Computed values

| crystal | symmetry | method | result |
|---|---|---|---|
| orthorhombic Ba4CaMg3 | Pmmm, orthorhombic | r²SCAN | absorptive part of the interband relative permittivity at 3 eV 6.8; absorptive part of the interband relative permittivity at 5 eV 1.8 |
| monoclinic Hf5ZrN4 | C2/m, monoclinic | r²SCAN | absorptive part of the interband relative permittivity at 3 eV 11; absorptive part of the interband relative permittivity at 5 eV 5.1 |
| tetragonal ScIr4Zn8 | I4/mmm, tetragonal | r²SCAN | absorptive part of the interband relative permittivity at 3 eV 11; absorptive part of the interband relative permittivity at 5 eV 6.7 |
| PdPtZnAl | F-43m | r²SCAN | absorptive part of the interband relative permittivity at 0.5 eV 41; absorptive part of the interband relative permittivity at 0.75 eV 12; absorptive part of the interband relative permittivity at 1 eV 4.5; absorptive part of the interband relative permittivity at 1.25 eV 2.6; absorptive part of the interband relative permittivity at 1.5 eV 2.4; absorptive part of the interband relative permittivity at 2 eV 4.4 |
| La3NiPt2Zn3 | P-62m | r²SCAN | absorptive part of the interband relative permittivity at 0.5 eV 88; absorptive part of the interband relative permittivity at 0.75 eV 53; absorptive part of the interband relative permittivity at 1 eV 35; absorptive part of the interband relative permittivity at 1.25 eV 29; absorptive part of the interband relative permittivity at 1.5 eV 23; absorptive part of the interband relative permittivity at 2 eV 14 |
| monoclinic BaMgZn | C2/m, monoclinic | r²SCAN | absorptive part of the interband relative permittivity at 0.5 eV 42; absorptive part of the interband relative permittivity at 0.75 eV 30; absorptive part of the interband relative permittivity at 1 eV 25; absorptive part of the interband relative permittivity at 1.25 eV 22; absorptive part of the interband relative permittivity at 1.5 eV 16; absorptive part of the interband relative permittivity at 2 eV 13 |
| orthorhombic Ti4BN2 | Cmcm, orthorhombic | r²SCAN | absorptive part of the interband relative permittivity at 0.5 eV 48; absorptive part of the interband relative permittivity at 0.75 eV 47; absorptive part of the interband relative permittivity at 1 eV 41; absorptive part of the interband relative permittivity at 1.25 eV 32; absorptive part of the interband relative permittivity at 1.5 eV 22; absorptive part of the interband relative permittivity at 2 eV 16 |
| hexagonal YZrB4 | P6/mmm, hexagonal | r²SCAN | absorptive part of the interband relative permittivity at 3 eV 13; absorptive part of the interband relative permittivity at 5 eV 9.7 |